DFT results

Q: What does r2SCAN+rVV10 give for Rh (111) deposited on β-gallia-type Ga2O3 (100) (remark: this method failed a lab check: a work of adhesion's change between two substrates)?
A: The work of separation (WoS) is 0.99 J/m^2, the adhesion energy W_ad (capped at twice the metal's surface energy) is 0.99 J/m^2 and the contact angle θ is 129 deg.

Q: What does r2SCAN+rVV10 give for Pt3Sn (111) deposited on WO3 (010) (remark: this method failed a lab check: a work of adhesion's change between two substrates)?
A: The work of separation (WoS) is 0.50 J/m^2, the adhesion energy W_ad (capped at twice the metal's surface energy) is 0.50 J/m^2 and the contact angle θ is 135 deg.

Task: estimate the r2SCAN+rVV10 result for cubic ScPd3 (100) on a cubic InP (110) substrate (remark: this method failed a lab check: work of separation).
Answer: work of interfacial separation 2.46 J/m^2

Task: estimate the r2SCAN+rVV10 result for cubic TiRu (110) on an antiperovskite K3OI (110) substrate (remark: this method failed a lab check: work of separation).
Answer: work of interfacial separation 0.51 J/m^2